PBEsol predicts that AlAu2Zn in Cm has an average volume per atom of 16 Å3/atom.
PET-OMAD-S (machine-learned potential) predicts that PtV3Hf2 in R-3m (under uniaxial strain of -0.75% in the [0001] direction) has an average volume per atom of 16 Å3/atom.
r²SCAN+D3(BJ)-ATM predicts that GaV2N in R-3m has an average volume per atom of 12 Å3/atom.
PBEsol predicts that ordered RuAl0.75In2.25 in P1 (-1.2% equibiaxial strain in (001)) has an average volume per atom of 20 Å3/atom.
LDA gives MgSnZn3O5 in Imm2 an average volume per atom of 13 Å3/atom.
r2SCAN predicts that GaPtMg2O6 in R3 has an average volume per atom of 10 Å3/atom.
r2SCAN gives LaLi3Sb2 in P-3m1 an average volume per atom of 23 Å3/atom.
mBEEF gives PtRh2Ru in I-4m2 an average volume per atom of 14 Å3/atom.
MACE-MPA-0 (machine-learned potential) gives HfZnIn2N4 in Pm an average volume per atom of 15 Å3/atom.
HSE06 gives Sc3CdN in Pm-3m an average volume per atom of 18 Å3/atom.
PBEsol predicts that Sr2MgPbTe4 in P2/m has an average volume per atom of 33 Å3/atom.
HSEsol predicts that Ir3Mg in Imm2 (-2.25% equibiaxial strain in (001)) has an average volume per atom of 14 Å3/atom.